DFT results

Task: estimate the RPBE on rescaled r²SCAN geometries result for a free-standing 0.88 nm thick (111) film of Rh in Fm-3m (4 atomic layers, 300 K, current along [10-1]) (remark: not checked against measurements).
Answer: ballistic conductance per unit width at E − EF = -0.2 eV 22.3 G₀/nm, ballistic conductance per unit width at E − EF = -0.1 eV 21.9 G₀/nm, ballistic conductance per unit width at E − EF = +0.1 eV 20.1 G₀/nm and ballistic conductance per unit width at E − EF = +0.2 eV 20.1 G₀/nm

Q: What does PBEsol + non-self-consistent spin-orbit coupling on rescaled r²SCAN geometries give for a free-standing 1.09 nm thick (110) film of Ir in Fm-3m (8 atomic layers, with 9.5 N atoms/nm² adsorbed in an ordered layer on the top face, 300 K, current along [001]) (remark: not checked against measurements)?
A: The ballistic conductance per unit width at E − EF = -0.2 eV is 11.9 G₀/nm, the ballistic conductance per unit width at E − EF = -0.1 eV is 11.5 G₀/nm, the ballistic conductance per unit width at E − EF = +0.1 eV is 10.8 G₀/nm and the ballistic conductance per unit width at E − EF = +0.2 eV is 11.2 G₀/nm.